Simulation summary

Crystal & Case & Functional & Remark & Result \\
\hline
BMe3 adsorbed on bare α-Al2O3(0001) & molecular adsorption, coverage 0.73 nm⁻² & rev-vdW-DF2//r²SCAN+rVV10 & not checked against measurements & adsorption energy E$_{ads}$ (negative = exothermic) -0.78 eV \\
SiMe3(OH) adsorbed on bare Mo(110) & molecular adsorption, coverage 0.89 nm⁻² & rev-vdW-DF2 & the same calculation in r2SCAN+rVV10 missed its lab check & adsorption energy E$_{ads}$ (negative = exothermic) -1.01 eV \\
I2 adsorbed on Si-terminated MnP-type RhSi(011) (axes b < a < c) & - & RPBE//rev-vdW-DF2 & the same calculation in rev-vdW-DF2 missed its lab check; some starts fell apart, so it may be short-lived & E$_{ads}$ (negative if bound) -0.61 eV; E$_f$ (vs. HI(g), H$_2$(g)) -0.53 eV \\
CF$_4$ on the fully Si–H terminated 4H-SiC(0001) surface & molecular adsorption, coverage 1.02 nm⁻² & r²SCAN+rVV10 & not checked against measurements & adsorption energy E$_{ads}$ (negative = exothermic) -0.14 eV \\
SiI3N(C(CH3)(NCH3))(CH3) adsorbed on Si-terminated CoSi2(111) & - & optB88-vdW//rev-vdW-DF2 & the same calculation in rev-vdW-DF2 missed its lab check; a lower, chelated state may have been missed & E$_{ads}$ (negative if bound) -0.86 eV; formation energy w.r.t. CH$_4$(g), NH$_3$(g), SiH$_4$(g), HI(g) and H$_2$(g) 0.84 eV \\
Ta(NtBu)(NEt2)3 adsorbed on bare W(110) & molecular adsorption, coverage 0.67 nm⁻² & vdW-DF2 & the same calculation in r2SCAN+rVV10 missed its lab check & adsorption energy E$_{ads}$ (negative = exothermic) -0.37 eV \\
CF$_3$ adsorption complex on clean Ir(111) & molecular adsorption, coverage 0.98 nm⁻² & vdW-DF2 & the same calculation in r2SCAN+rVV10 missed its lab check & adsorption energy E$_{ads}$ (negative = exothermic) -2.09 eV \\
AlH3(N(CH3)3) adsorbed on Rh(111) precovered with 6.0 Cl per nm² & surface cell area 1.01 nm² & rev-vdW-DF2 & this method missed its lab check on clean surfaces; an adsorbed state may be short-lived; it may split as it lands & E$_{ads}$ (negative if bound) -3.50 eV; E$_{ads}$ − E$_{ads}$(clean surface), positive if weaker 0.52 eV \\
atomic Cl adsorbed on N-terminated ε-TaN(10-11) & - & optB88-vdW//rev-vdW-DF2 & the same calculation in rev-vdW-DF2 missed its lab check & E$_{ads}$ (negative if bound) -4.78 eV; E$_f$ (vs. HCl(g), H$_2$(g)) -2.58 eV \\
SiF2 adsorbed on Si/Ti-terminated C54-TiSi2(131) (axes a < b < c) & - & r²SCAN+rVV10//rev-vdW-DF2 & the same calculation in rev-vdW-DF2 missed its lab check & E$_{ads}$ (negative if bound) -2.98 eV; formation energy E$_f$ with respect to gaseous HF, SiH$_4$ and H$_2$ -3.84 eV \\
adsorbed cyclo[C(CH(CH$_3$)$_2$)CH$_2$CH$_2$C(CH$_3$)CHCH] on the Ru(0001) surface & - & rev-vdW-DF2 & this method missed its lab check & E$_{ads}$ (negative if bound) -2.48 eV; E$_f$ (vs. CH$_4$(g), H$_2$(g)) 6.19 eV \\
TMA on the clean Ta(110) surface & molecular adsorption, coverage 0.81 nm⁻² & rev-vdW-DF2 & the same calculation in r2SCAN+rVV10 missed its lab check; counts from the monomer, though the vapour can be largely dimers; at best metastable, as a reacted form is lower in r2SCAN+rVV10 & adsorption energy E$_{ads}$ (negative = exothermic) -1.73 eV \\
CF(ads) on β-Si$_3$N$_4$(0001), surface termination 6.0 NH$_2$/nm² + 6.0 NH/nm² & molecular adsorption, coverage 0.67 nm⁻² & ωB97M-V//r²SCAN+rVV10 & not checked against measurements; at best metastable, as a reacted form is lower in r2SCAN+rVV10 & adsorption energy E$_{ads}$ (negative = exothermic) -0.90 eV \\
NH$_3$ adsorbate on Si–H-functionalized α-cristobalite SiO$_2$(101) (Si–H: 4.9 nm⁻²) & molecular adsorption, coverage 0.61 nm⁻² & ωB97M-V//r²SCAN+rVV10 & not checked against measurements & adsorption energy E$_{ads}$ (negative = exothermic) -0.25 eV \\
TiCl4 adsorbed on fluorinated MgO(111), with 13.1 bridging F per nm² & coverage 1.09 per nm², intact & r²SCAN+rVV10 & not checked against measurements & adsorption energy E$_{ads}$ (negative = exothermic) -0.35 eV \\
Al(CH2CHCH2)I2 adsorbed on Al/Rh-terminated RhAl(110) & - & r²SCAN+rVV10//rev-vdW-DF2 & the same calculation in rev-vdW-DF2 missed its lab check; some starts fell apart, so it may be short-lived & E$_{ads}$ (negative if bound) -3.86 eV; ΔE$_{form}$ (ref. Al(s), CH$_4$(g), HI(g), H$_2$(g)) -2.12 eV \\
N2H4 adsorbed on bare anatase TiO2(101) & coverage 0.86 per nm², intact & r²SCAN+rVV10 & - & adsorption energy E$_{ads}$ (negative = exothermic) -1.46 eV \\
SiH$_3$ adsorbate on a hydroxylated monoclinic HfO$_2$(-111) surface with terminal and bridging OH coverages of 2.3 and 2.3 per nm², respectively & molecular adsorption, coverage 0.76 nm⁻² & RPBE-D3//r²SCAN+rVV10 & not checked against measurements & adsorption energy E$_{ads}$ (negative = exothermic) -0.50 eV \\
OH adsorbed on bare β-Mo2N(001) & coverage 0.69 per nm², intact & r²SCAN+rVV10 & this method missed its lab check; the surface is metastable, as it has a lower form & adsorption energy E$_{ads}$ (negative = exothermic) -3.97 eV \\
HCN adsorbed on Si-terminated hexagonal MoSi2(10-11) & - & RPBE//rev-vdW-DF2 & the same calculation in rev-vdW-DF2 missed its lab check & E$_{ads}$ (negative if bound) -1.16 eV; formation energy E$_f$ with respect to gaseous CH$_4$, NH$_3$ and H$_2$ 2.04 eV \\
RuCp2 adsorbed on Al-terminated RuAl(100) precovered with 5.0 C2H5 per nm² & surface cell area 1.61 nm² & rev-vdW-DF2 & this method missed its lab check on clean surfaces & E$_{ads}$ (negative if bound) -0.48 eV; E$_{ads}$ − E$_{ads}$(clean surface), positive if weaker 0.09 eV \\
Si(nPr)(OMe)3 adsorbed on Si0.5Ge0.5(100)-(2×1), with one H on each dimer atom & molecular adsorption, coverage 0.41 nm⁻² & rev-vdW-DF2//r²SCAN+rVV10 & not checked against measurements; one random arrangement of the alloy & adsorption energy E$_{ads}$ (negative = exothermic) -0.47 eV \\
adsorbed Si$_2$Cl$_6$ on the NH-terminated TiN(111) surface, with NH groups occupying all of the next N positions & molecular adsorption, coverage 1.08 nm⁻² & rev-vdW-DF2 & not checked against measurements; an idealized termination & adsorption energy E$_{ads}$ (negative = exothermic) -0.46 eV \\
MeOH adsorbed on bare bixbyite In2O3(111) & molecular adsorption, coverage 0.56 nm⁻² & rev-vdW-DF2//r²SCAN+rVV10 & - & adsorption energy E$_{ads}$ (negative = exothermic) -0.96 eV \\